AlSr, (11-20)-cut slab, ~9 Å thick by optB88-vdW => electronic density of states near the Fermi level (within about 0.2 eV) 1.042 states/eV per atom
MoN<sub>4</sub>Nb<sub>2</sub>Zr in No. 156 by DFT-LDA => electronic density of states near the Fermi level (within about 0.2 eV) 0.418 states/eV per atom